First-principles data

beta-InTlS<sub>2</sub> / r2SCAN+rVV10 / electrons per atom (filled shells, S 3p) 4.7 / band centre from the valence band top (filled shells, S 3p) -2.27 eV
triclinic C<sub>17</sub>H<sub>15</sub>ClO (P-1, no. 2) / r2SCAN+rVV10 / hole mass (at 26° from b) 2.5 m_e / hole mass (at 13° from [111]) 4.4 m_e
monoclinic ZnNaRbBr<sub>4</sub> (P2<sub>1</sub>/m, no. 11) / r2SCAN+rVV10 shifted to the HSE06 gap / onset of direct absorption at 1 per μm 4.96 eV / computed onset above band gap 0.07 eV / onset of direct absorption at 10 per μm 5.76 eV / direct absorption at 589 nm 0.00 per μm / efficiency of an ideal solar cell 0.5 μm thick by direct absorption 0.0 %
trigonal RhCdRbBr<sub>6</sub> (P312, no. 149) / r2SCAN+rVV10 / nearest neighbours (Rh–Br) 2.49 Å / nearest neighbours (Cd–Br) 2.76 Å / nearest neighbours (Rb–Br) 3.37 Å
tetragonal Ni<sub>2</sub>NdB<sub>2</sub>C (I4/mmm, no. 139) / DFT-r2SCAN / interband ε2 (0.5 eV) 20 / interband ε2 (0.75 eV) 9.7 / interband ε2 (1 eV) 10 / interband ε2 (1.25 eV) 12 / interband ε2 (1.5 eV) 15 / interband ε2 (2 eV) 18
trigonal ScMnTlF<sub>6</sub> (P312, no. 149) / DFT-HSE06 / sizes of the largest moments within atomic spheres (Mn) 4.29 μB
monoclinic BiTb<sub>2</sub>Na<sub>3</sub>S<sub>6</sub> (C2/m, no. 12) / DFT-r2SCAN / mean Bader basin volume (Na) 9.4 Å³ / mean Bader basin volume (Tb) 16.1 Å³ / mean Bader basin volume (Bi) 21.4 Å³ / mean Bader basin volume (S) 32.7 Å³
monoclinic C<sub>15</sub>H<sub>16</sub>Br<sub>2</sub>Cl<sub>2</sub>O<sub>4</sub>V (P2/c, no. 13) / r2SCAN+rVV10 / electrons per atom (filled shells, O 2p) 4.3 / band centre from the valence band top (filled shells, O 2p) -4.28 eV / electrons per atom (filled shells, Br 4p) 5.5 / band centre from the valence band top (filled shells, Br 4p) -1.58 eV / electrons per atom (filled shells, Cl 3p) 5.1 / band centre from the valence band top (filled shells, Cl 3p) -3.38 eV
rhombohedral MnNa<sub>2</sub>GeBr<sub>6</sub> (R3, no. 146) / DFT-HSE06 / sizes of the largest moments within atomic spheres (Mn) 4.54 μB
monoclinic Pu<sub>2</sub>HBr<sub>3</sub> (C2/m, no. 12) / r2SCAN+U / volume 28.2 Å³/atom
rhombohedral NpIn<sub>2</sub>HgI<sub>6</sub> (R3, no. 146) / r2SCAN+U / magnetic moment 0.00 μB/atom
trigonal Cs<sub>2</sub>SnP<sub>2</sub>O<sub>8</sub> (P-3, no. 147) / DFT-r2SCAN / volume 17.5 Å³/atom